DFT results

compound	space group	case	functional	result
CuTiSe2	Cm	double counting: fixed, bands: r2scan, kelvin: 600	r2SCAN+DMFT at 600 K with a fixed double counting, paramagnetic	DMFT spectral gap in the paramagnetic state 0.0 eV; maximum single-axis long-lived local moment of the paramagnetic phase from DMFT 0.48 μB; maximum DMFT instantaneous local moment √⟨m_z²⟩ 1.57 μB
Ga2Co3	R-3m, #166	-	r2SCAN+DMFT at 600 K with a fixed double counting, paramagnetic	DMFT spectral gap in the paramagnetic state 0.0 eV; maximum DMFT instantaneous local moment √⟨m_z²⟩ 1.71 μB; maximum single-axis long-lived local moment of the paramagnetic phase from DMFT 1.22 μB
CoRu2	P-3m1	double counting: fixed, bands: pbesol, kelvin: 600	PBEsol+DMFT at 600 K with a fixed double counting, paramagnetic	DMFT spectral gap in the paramagnetic state 0.0 eV; mass enhancement m*/m from DFT+DMFT 1.97; DMFT electronic specific heat coefficient per formula unit 25.0 mJ/(mol K²); maximum single-axis long-lived local moment of the paramagnetic phase from DMFT 0.90 μB; maximum DMFT instantaneous local moment √⟨m_z²⟩ 1.70 μB
MgMn4AlB4	Pmmm	double counting: fixed, bands: pbesol, kelvin: 600	PBEsol+DMFT at 600 K with a fixed double counting, paramagnetic	DMFT spectral gap in the paramagnetic state 0.0 eV; mass enhancement m*/m from DFT+DMFT 2.31; DMFT electronic specific heat coefficient per formula unit 65.2 mJ/(mol K²); maximum single-axis long-lived local moment of the paramagnetic phase from DMFT 1.13 μB; maximum DMFT instantaneous local moment √⟨m_z²⟩ 2.24 μB
Y3Fe4Ge2Si4	Cmmm	double counting: fixed, bands: r2scan, kelvin: 600	r2SCAN+DMFT at 600 K with a fixed double counting, paramagnetic	DMFT spectral gap in the paramagnetic state 0.0 eV; mass enhancement m*/m from DFT+DMFT 1.50; DMFT electronic specific heat coefficient per formula unit 42.5 mJ/(mol K²); maximum single-axis long-lived local moment of the paramagnetic phase from DMFT 0.50 μB; maximum DMFT instantaneous local moment √⟨m_z²⟩ 1.74 μB
LiNbFe2P2	Pmma	double counting: fixed, bands: r2scan, kelvin: 600	r2SCAN+DMFT at 600 K with a fixed double counting, paramagnetic	DMFT spectral gap in the paramagnetic state 0.0 eV; maximum single-axis long-lived local moment of the paramagnetic phase from DMFT 0.70 μB; maximum DMFT instantaneous local moment √⟨m_z²⟩ 1.84 μB
Li2Ti3Sb2Te2	P-3m1	double counting: fixed, bands: pbesol, kelvin: 600	PBEsol+DMFT at 600 K with a fixed double counting, paramagnetic	DMFT spectral gap in the paramagnetic state 0.0 eV; mass enhancement m*/m from DFT+DMFT 1.93; DMFT electronic specific heat coefficient per formula unit 33.8 mJ/(mol K²); maximum single-axis long-lived local moment of the paramagnetic phase from DMFT 0.97 μB; maximum DMFT instantaneous local moment √⟨m_z²⟩ 1.84 μB
Mg3TiPd2	Fd-3m	double counting: fixed, kelvin: 600	PBEsol+DMFT at 600 K with a fixed double counting, paramagnetic	DMFT spectral gap in the paramagnetic state 0.0 eV; mass enhancement m*/m from DFT+DMFT 1.20; DMFT electronic specific heat coefficient per formula unit 10.5 mJ/(mol K²); maximum single-axis long-lived local moment of the paramagnetic phase from DMFT 0.31 μB; maximum DMFT instantaneous local moment √⟨m_z²⟩ 1.73 μB